Calculated properties

MACE-MPA-0 (machine-learned potential) predicts that NiAuBi₃ [P2₁/m, monoclinic] has a bulk modulus of 47 GPa.
DFT (PBEsol) gives potassium metatantalate [Amm2, orthorhombic] a bulk modulus of 204 GPa. As measured, KTaO3 (cubic perovskite, Pm-3m) has a bulk modulus of 235 GPa (adiabatic).
DFT (PBEsol) predicts that RbLiCd3O4 [Cm] has a bulk modulus of 74 GPa.
r2SCAN meta-GGA gives Ru₃Rh₂Co₇ [P3m1, trigonal] (remark: doubtful) a bulk modulus of 244 GPa.
SevenNet-0 (machine-learned potential) predicts that Ta₂NiPd₃Au₂ [C222, orthorhombic] has a bulk modulus of 210 GPa.
EAM (force field) predicts that Zr3Co2Cu [P4/mmm] has a bulk modulus of 126 GPa.
PET-MAD-S 1.6 (machine-learned potential) predicts that Nb₁₂CuPb₃ [Fm-3, cubic] has a bulk modulus of 132 GPa.
PET-OMAD-S (machine-learned potential) gives ordered HfSi₀.₅Ge₀.₅ [P4/mmm, tetragonal] a bulk modulus of 122 GPa.
DFT (PBEsol) gives PtNi2B [Cmcm] a bulk modulus of 254 GPa.
DFT (PBEsol) predicts that RuCo₂Ag [P3m1, trigonal] has a bulk modulus of 208 GPa.
PET-OMAD-S (machine-learned potential) gives CaScPt₂Ga₂ [P-3m1, trigonal] a bulk modulus of 81 GPa.
DFT (PBEsol) gives Cu₂CoBr₄ [I-42m, tetragonal] a bulk modulus of 25 GPa.
PET-OMat-S (machine-learned potential) predicts that TiTa₂Ru₆Al₃ [P-3m1, trigonal] has a bulk modulus of 222 GPa.
PET-MAD-S 1.6 (machine-learned potential) gives NbVRu2 [P4/mmm] a bulk modulus of 191 GPa.
MACE-MPA-0 (machine-learned potential) gives Al₃GaBP₅ [Cm, monoclinic] a bulk modulus of 92 GPa.
PET-MAD-S 1.6 (machine-learned potential) predicts that ZnSnPBi [Cc] has a bulk modulus of 50 GPa.
DFT (PBEsol) predicts that RhCo2Pt [I-4m2] has a bulk modulus of 231 GPa.
PET-OMat-S (machine-learned potential) predicts that CdIn₂SnAs₃P [Cm, monoclinic] has a bulk modulus of 50 GPa.
PET-OMat-S (machine-learned potential) predicts that SnPb₅SeTeS₄ [Pm, monoclinic] has a bulk modulus of 33 GPa.
PET-OMAD-S (machine-learned potential) predicts that Mg₂CdHgTe₄ [I-4, tetragonal] has a bulk modulus of 38 GPa.
DFT (PBEsol) gives MgHfPt₂Bi₂ [I-42d, tetragonal] a bulk modulus of 108 GPa.
r2SCAN meta-GGA predicts that BaMgS2O8 [R-3] has a bulk modulus of 60 GPa.
SevenNet-l3i5 (machine-learned potential) gives W₃SeO₁₂ [R-3, rhombohedral] a bulk modulus of 77 GPa.
DFT (PBEsol) gives Rb₂K₂Mg₄Bi₃Sb [I4mm, tetragonal] a bulk modulus of 21 GPa.